DFT results

LaCu$_{4}$Ga (space group Cmmm, No. 65)
functional: r2SCAN
magnetic moment: 0.00 μ_B/atom

Pd$_{4}$H$_{3}$ (space group R$\bar{3}$m, No. 166)
functional: isotropic Eliashberg theory in PBEsol
superconducting T$_{c}$ within the isotropic approximation to Eliashberg theory: 1.6 K

ScGeAsS$_{2}$ (space group Pmn2$_{1}$, No. 31)
functional: r2SCAN
atomic volume: 22.3 Å3/atom

MgPd$_{6}$BBi (space group F$\bar{4}$3m, No. 216)
functional: r2SCAN
calculated band gap: 0.00 eV

Cu2TiS4 (space group P-3m1)
functional: r2SCAN
E$_{f}$: -0.80 eV per atom

Ba5CaC12O12N12 (space group R32)
functional: HSE06
calculated minimum direct band gap: 5.90 eV

RbBiF$_{4}$ (space group Cmc2$_{1}$, No. 36)
functional: r2SCAN
crystallographic density D$_{x}$: 4.79 g/cm^3
energy relative to competing phases: 53 meV/atom
atomisation energy per atom: 3.81 eV per atom
observed: RbBiF4 (Fm-3m): density 6.3 g/cm³

Sr$_{6}$PdCd$_{2}$ (space group P$\bar{6}$2m, No. 189)
functional: r2SCAN
fraction of incident solar radiation absorbed by a flat surface: 33 %
quasi-static Q$_{LSPR}$ (−ε$_{1}$/ε$_{2}$) at 633 nm: 1.40
reflectance R at λ = 633 nm: 72 %
visible light transmittance of a film 10 nm thick: 55 %
reflectance difference between polarizations at 633 nm: 1 points
average interband ε$_{2}$ from 800 to 2500 nm: 34.4

NbCoB (space group Pnma)
functional: r2SCAN
fraction of incident solar radiation absorbed by a flat surface: 42 %
quasi-static Q$_{LSPR}$ (−ε$_{1}$/ε$_{2}$) at 250 nm: 0.10
reflectance R at λ = 250 nm: 46 %
visible light transmittance of a film 10 nm thick: 18 %
reflectance difference between polarizations at 250 nm: 7 points
ω$_{p}$,mid/ω$_{p}$,max (principal values): 0.90

AgBiTe$_{2}$ (space group Fdd2, No. 43)
functional: HSE06
calculated band gap: 0.45 eV
observed: AgBiTe2 (rocksalt (B1), Fm-3m): band gap 0.3 eV

NbGaAl2 (space group I4/mmm)
functional: PBEsol
phonon contribution to the resistivity at room temperature along the best-conducting axis: 15.07 micro-ohm cm
ρ$_{max}$/ρ$_{min}$ over crystal directions: 1.16
Ziman resistivity ρ$_{e}$-ph at T = 77 K: 1.52 micro-ohm cm
temperature coefficient of the phonon-limited resistivity at room temperature: 0.40 % per K
Drude scattering time τ at room temperature: 73.4 fs
plasma frequency (PBEsol): 2.05 eV

HgPt4Se2S3 (space group C2/c)
functional: r2SCAN+rVV10
E$_{f}$: -0.40 eV per atom

Sr$_{2}$In (space group P6$_{3}$/mmc, No. 194)
functional: r2SCAN
spectral width of the transparent region above the lowest plasmon frequency: 0.00 eV
energy width of the hyperbolic regime: 0.00 eV
CIELAB chroma: 20
CIE L*: 80
a* value: -4
CIE 1976 colour parameter b*: 19

SnGeF$_{4}$ (space group P2$_{1}$, No. 4)
functional: the Bethe-Salpeter equation (on r2SCAN's bands)
BSE binding energy of the lowest singlet exciton: 0.943 eV
splitting between the lowest singlet and the lowest bright exciton: 0.000 meV
E(first non-dark singlet) − E(S$_{1}$): 0.000 meV
total oscillator strength f$_{tot}$ of the first bright exciton: 5.49 per nm³
lowest bright exciton oscillator strength for optimally polarised light: 16.5 per nm³
singlet–triplet exchange splitting of the lowest exciton: 1031.5 meV

CrFeCo2B2 (space group Fmm2)
functional: PBE
crystallographic density D$_{x}$: 7.70 g/cm^3
energy relative to competing phases: 60 meV/atom
atomisation energy per atom: 5.54 eV per atom
D(E$_{F}$): 0.75 per eV per atom

MgZrS2 (space group P4/mmm), wavelength: 633, thickness: 10
functional: PBEsol
reflectance difference between polarizations at 633 nm: 4 points
volume-normalized absorption cross-section of a small spherical particle in water, averaged over λ = 400–700 nm: 40.6 μm² per μm³
volume-normalized absorption cross-section of a small spherical particle in water, averaged over λ = 700–1350 nm: 9.3 μm² per μm³
average interband ε$_{2}$ from 800 to 2500 nm: 4.5